| Formula | Theory | Rh-Br distance (new bond, first product) [angstrom] | Mayer bond order (MBO) of the newly formed Rh–Br bond in the first product | Hirshfeld atomic charge of rhodium in product 1 [e] | B–Cl internuclear separation for the new bond in the second-listed product [angstrom] | BO_Mayer(B–Cl) of the new bond in product 2 | net charge on B in the second product from Hirshfeld population analysis [e] |
|---|---|---|---|---|---|---|---|
| vapor-phase conversion of RhCl(CO)2 and BBr3 into RhBr(CO)2 and BBr2Cl by exchange of ligands | ωB97X-D3(BJ) | 2.37 | 0.84 | 0.24 | 1.73 | 1.36 | 0.11 |